Simulation summary

Formula  Case  Functional  Remark  Result
amorphous HfO2 with 6.7 OH/nm²  reaction O-[C8H11O2Si]* + Hf(NMe2)4 → O-Hf(NMe2)3* + [C8H11O2Si]NMe2* (Hf(NMe2)4 = tetrakis(dimethylamido)hafnium) at a full inhibitor layer of trimethoxy(phenyl)silane (bound by SiPh(OMe)3 + H* → SiC8H11O2* + CH4O; 2.5 per nm²), 1.19 nm² periodic slab model  ωB97M-V//r2SCAN+rVV10  not checked against measurements; from a constrained structure, not a true saddle; one patch of a glass that a learned potential made  transition-state energy relative to the separated reactants 3.05 eV; energy barrier with respect to the adsorbed state 4.03 eV
clean Mo(110) surface  reaction MoCl5 → MoCl4* + Cl* at a full inhibitor layer of butanal (bound by butanal → C4H7O* + ½ H2; 5.9 per nm²), less one molecule per cell,, 1.54 nm² periodic slab model  optB88-vdW//r2SCAN+rVV10  not checked against measurements; the inhibitors move aside, over an unknown barrier; the top may be a constrained point on the way into the layer  transition-state energy relative to the separated reactants -0.25 eV
amorphous Al2O3 with 7.2 OH/nm²  reaction [C2H5O]* + MoOCl4 → Cl* + [C2H5O]MoOCl3 at a full inhibitor layer of ethanol (bound by EtOH + OH* → C2H5O* + H2O; 5.4 per nm²), less one molecule per cell,, 1.11 nm² periodic slab model  HSE06-D3(BJ)//r2SCAN+rVV10  not checked against measurements; an unconfirmed saddle; one patch of a glass that a learned potential made; the slab has a lower form  transition-state energy relative to the separated reactants -0.36 eV; energy barrier with respect to the adsorbed state 0.44 eV
clean Cu(111) surface  reaction HfCpCl3 → Hf(C5H5)Cl2* + Cl* (HfCpCl3 = trichloro(cyclopentadienyl)hafnium) at a full inhibitor layer of acetylacetone (enol) (bound by Hacac → C5H7O2* + ½ H2; 2.7 per nm²), 1.48 nm² periodic slab model  r2SCAN+rVV10  not checked against measurements; a higher saddle may lie on the way; the inhibitors move aside, over an unknown barrier  transition-state energy relative to the separated reactants 0.03 eV; energy barrier with respect to the adsorbed state 0.96 eV; change in transition-state energy on inhibition, inhibited minus uninhibited, most favourable site on each surface 1.12 eV
vitreous ZrO2  reaction Zr-O + H2O → Zr-OH + H-O of one molecule with one Zr-O bond, 3 typical bonds, averaged  PBE0-D3(BJ) on r2SCAN+rVV10 geometries  barely checked against measurements; a learned potential made the glass; probably about 0.2 eV too low, to judge by coupled cluster on molecules; the search is unsure in glasses with a metal; at some sites the attacked bond doesn't fully break  energy of the transition state with respect to the separated reactants (free molecule and glass) 1.59 eV
amorphous Si3N4 with 4.3 NH2 and 4.3 NH per nm²  reaction [C8H17O3P]H* + RuO4 → [C8H17O3P]ORuO2(OH)* at a full inhibitor layer of octylphosphonic acid (bound by OctPO3H2 + NH2* → PC8H18O3* + NH3; 4.3 per nm²), less one molecule per cell,, 1.16 nm² cell  HSE06-D3(BJ)//r2SCAN+rVV10  not checked against measurements; an unconfirmed saddle; its edge-sharing tetrahedra may be unusually reactive; its electronic state is in doubt; one patch of a glass that a learned potential made; the reference layer relaxed to a lower form; the slab has a lower form  transition-state energy relative to the separated reactants 0.63 eV; energy barrier with respect to the adsorbed state 1.00 eV
amorphous SiO2 with 4.1 OH/nm²  reaction [C2H2N3]* + HfCl4 → Cl* + [C2H2N3]HfCl3 at a full inhibitor layer of 1,2,4-triazole (bound by triazole + OH* → C2H2N3* + H2O; 3.4 per nm²), less one molecule per cell,, 1.45 nm² periodic slab model  r2SCAN+rVV10  not checked against measurements; one patch of a glass that a learned potential made; the slab has a lower form  transition-state energy relative to the separated reactants -0.05 eV; energy barrier with respect to the adsorbed state 1.64 eV; energy of the adsorbed products relative to the separated reactants -1.30 eV; net reaction energy with reactants and products at infinite separation 0.23 eV
pristine (100) surface of TiN  reaction Ru(dmbd)(CO)3 → Ru(dmbd)(CO)2* + CO* (Ru(dmbd)(CO)3 = tricarbonyl(2,3-dimethylbutadiene)ruthenium) at a full inhibitor layer of butylphosphonic acid (bound by BuPO3H2 → PC4H10O3* + ½ H2; 5.6 per nm²), less one molecule per cell,, 1.78 nm² periodic slab model  optB88-vdW//r2SCAN+rVV10  not checked against measurements; from a constrained structure, not a true saddle  transition-state energy relative to the separated reactants 3.85 eV; change in transition-state energy on inhibition, inhibited minus uninhibited, most favourable site on each surface 4.70 eV
clean Ru(0001) surface  reaction [C4H9S]* + HfI4 → I* + [C4H9S]HfI3 at a full inhibitor layer of butanethiol (bound by BuSH → C4H9S* + ½ H2; 5.7 per nm²), 1.57 nm² periodic slab model  rev-vdW-DF2//r2SCAN+rVV10  not checked against measurements; a higher saddle may lie on the way; an inhibitor lifts off the surface, over an unknown barrier; includes a rearrangement of the surface; the top may be a constrained point on the way into the layer  transition-state energy relative to the separated reactants 2.28 eV
clean W(110) surface  reaction Hf(NMe2)4 → C8H23HfN4* + H* (by C-H scission; Hf(NMe2)4 = tetrakis(dimethylamido)hafnium) at a full inhibitor layer of 1-hexyne (bound by BuCCH → C6H9* + ½ H2; 5.4 per nm²), 1.48 nm² periodic slab model  rev-vdW-DF2//r2SCAN+rVV10  not checked against measurements; from a constrained structure, not a true saddle  transition-state energy relative to the separated reactants 4.56 eV; energy barrier with respect to the adsorbed state 5.11 eV; change in transition-state energy on inhibition, inhibited minus uninhibited, most favourable site on each surface 7.60 eV
amorphous SiOCN with 11% H (modelled as Si40O40N18C10H14)  reaction Si-O + NH3 → Si-NH2 + H-O of one molecule with one Si-O bond, at one 1.62 Å bond picked as typical, with the attacked Si bonded to 3 O and 1 N, and the leaving O to 2 Si at an angle of 120° to the bond  r2SCAN on r2SCAN+rVV10 geometries  barely checked against measurements; the glass is a bond-switching model; probably about 0.2 eV too low, to judge by coupled cluster on molecules; the attacked bond doesn't fully break  energy of the transition state with respect to the separated reactants (free molecule and glass) 2.75 eV; reaction barrier measured from the molecule's most stable state beside the bond 3.14 eV
H-passivated Si(100)-2×1 with each dimer atom bonded to one H  reaction Si-H* + Mo(PhEt)2 → Si-Mo(PhEt)(PhEt·H)* (Mo(PhEt)2 = bis(ethylbenzene)molybdenum), 1.18 nm² periodic slab model  r2SCAN+rVV10  this method missed its lab check on barriers; a lower path may exist; a structure isn't fully relaxed; crowded by its periodic images; the saddle may be that of another motion  transition-state energy relative to the separated reactants 0.75 eV
a-WO3 with 4.1 OH/nm² (W native oxide model)  reaction O-H* + Ru(tmm)(CO)3 → O-Ru(CO)3(tmm·H)* (Ru(tmm)(CO)3 = tricarbonyl(trimethylenemethane)ruthenium) at a full inhibitor layer of (dimethylamino)trimethylsilane (bound by SiMe3(NMe2) + H* → SiC3H9* + C2H7N; 2.7 per nm²), 1.46 nm² periodic slab model  HSE06-D3(BJ)//r2SCAN+rVV10  not checked against measurements; a higher saddle may lie on the way; one patch of a glass that a learned potential made  transition-state energy relative to the separated reactants 2.70 eV; energy barrier with respect to the adsorbed state 3.21 eV; change in transition-state energy on inhibition, inhibited minus uninhibited, most favourable site on each surface 2.52 eV
Cu2O(100) surface bearing 5.6 bridging OH groups per nm², representing the native oxide of copper  reaction [C6H6N]* + Hf(NMe2)4 → NMe2* + [C6H6N]Hf(NMe2)3 (Hf(NMe2)4 = tetrakis(dimethylamido)hafnium) at a full inhibitor layer of aniline (bound by aniline + OH* → C6H6N* + H2O; 4.2 per nm²), 1.43 nm² periodic slab model  optB88-vdW//r2SCAN+rVV10  not checked against measurements; a surface atom is drawn up, over an unknown barrier; an inhibitor lifts off the surface, over an unknown barrier; from a constrained structure, not a true saddle  transition-state energy relative to the separated reactants 2.89 eV; energy barrier with respect to the adsorbed state 3.82 eV
clean Pt(111) surface  reaction [C4H9S]* + Ru(tmm)(CO)3 → [C4H9S]Ru(tmm)(CO)2* + CO (Ru(tmm)(CO)3 = tricarbonyl(trimethylenemethane)ruthenium) at a full inhibitor layer of butanethiol (bound by BuSH → C4H9S* + ½ H2; 5.4 per nm²), less one molecule per cell,, 1.67 nm² periodic slab model  rev-vdW-DF2//r2SCAN+rVV10  not checked against measurements; from a constrained structure, not a true saddle; the true top may be higher  transition-state energy relative to the separated reactants 2.18 eV; energy barrier with respect to the adsorbed state 2.69 eV
amorphous Ta2O5 with 4.7 OH per nm²  reaction O-H* + AlMe2Cl → O-AlMeCl* + CH4 (first ligand exchange), 1.27 nm² cell  RPBE//r2SCAN+rVV10  r2SCAN+rVV10 missed its lab check on barriers; one patch of a glass that a learned potential made  transition-state energy relative to the separated reactants -0.52 eV; reverse activation barrier measured from the adsorbed final state 0.83 eV
disordered RuO2 layer on Ru(0001), with 3.8 OH per nm² (a model of ruthenium's native oxide)  reaction Hf(NMe2)4 → C8H23HfN4* + H* (by C-H scission; Hf(NMe2)4 = tetrakis(dimethylamido)hafnium), 1.57 nm² cell  optB88-vdW//r2SCAN+rVV10  r2SCAN+rVV10 missed its lab check on barriers; its electronic state is in doubt; one patch of a glass that a learned potential made  transition-state energy relative to the separated reactants -2.37 eV
Co native oxide surface model: wurtzite CoO(0001), 5.7 OH/nm², all bridging  reaction [C2H3O2]* + Hf(NMe2)4 → NMe2* + [C2H3O2]Hf(NMe2)3* (Hf(NMe2)4 = tetrakis(dimethylamido)hafnium) at a full inhibitor layer of acetic acid (bound by AcOH + OH* → C2H3O2* + H2O; 5.7 per nm²), 1.40 nm² periodic slab model  optB88-vdW//r2SCAN+rVV10  not checked against measurements; an unconfirmed saddle; this method nearly closes the oxide's gap  transition-state energy relative to the separated reactants 0.78 eV; energy barrier with respect to the adsorbed state 1.52 eV
Si44N62H26 model of a-SiN:H with 20% hydrogen content  reaction Si-N + H2 → Si-H + H-N of one molecule with one Si-N bond, breaking one 1.88 Å bond, chosen for its low saddle-point energy, between an attacked Si with 4 N ligands and a leaving N linking 3 Si at 119° and 129° to the bond  r2SCAN+rVV10  barely checked against measurements; the glass is a bond-switching model; probably about 0.2 eV too low, to judge by coupled cluster on molecules; counted from a lower form of the glass  energy of the transition state with respect to the separated reactants (free molecule and glass) 1.29 eV
silicon-rich hydrogenated amorphous silicon nitride (SiN:H) with 13% H (modelled as Si52N56H16)  reaction Si-Si + H2O → Si-OH + H-Si of one molecule with one Si-Si bond, at one 2.6 Å bond picked for a low transition state, with the attacked Si bonded to 2 N and 2 Si, and the leaving Si to 1 N and 3 Si at angles of 109°, 112° and 126° to the bond  r2SCAN+rVV10  barely checked against measurements; the glass is a bond-switching model; probably about 0.2 eV too low, to judge by coupled cluster on molecules  energy of the transition state with respect to the separated reactants (free molecule and glass) 0.13 eV; reaction barrier measured from the molecule's most stable state beside the bond 0.85 eV
porous low-k organosilicate glass (SiCOH) with two methyl groups per three Si atoms (simulated as Si27C18O45H54)  reaction Si-O + NH3 → Si-NH2 + H-O of one molecule with one Si-O bond, attack on Si bonded to 3 O and 1 C, cleaving one 1.64 Å bond to O that bridges 2 Si at 131°, site chosen for low TS energy  r2SCAN+rVV10  barely checked against measurements; the glass is a bond-switching model; probably about 0.2 eV too low, to judge by coupled cluster on molecules  energy of the transition state with respect to the separated reactants (free molecule and glass) 0.96 eV; reaction barrier measured from the molecule's most stable state beside the bond 1.32 eV